First-principles data

Crystal & Space group & System & Functional & Remark & Result \\
\hline
WSnO₄ & Pnna & (010) plane strained biaxially by -1.2% & r2SCAN & - & hole mass (harmonic mean over directions) 1.326 m_e; energy relative to the unstrained cell 2.611 meV/atom; mean in-plane stress, positive in tension -2.227 GPa \\
hafnium germanate & Pmn2₁ & - & PBEsol & - & hole mass (harmonic mean over directions) 3.229 m_e \\
TiSiN2O & Cc & - & PBEsol & doubtful & hole mass (harmonic mean over directions) 2.187 m_e \\
magnesium silicon diphosphide & Pna2₁ & - & AM05 & - & hole mass (harmonic mean over directions) 0.452 m_e \\
GaAlO3 & R3m & - & r2SCAN & - & hole mass (harmonic mean over directions) 0.831 m_e \\
HfSiC₂ & P6₃mc & - & PBE & - & hole mass (harmonic mean over directions) 1.347 m_e \\
MgPb₄S₃Se₂ & Cm & - & PBEsol & - & hole mass (harmonic mean over directions) 0.211 m_e \\
Ga₂AlN₃ & P3m1 & - & LDA & - & hole mass (harmonic mean over directions) 0.482 m_e \\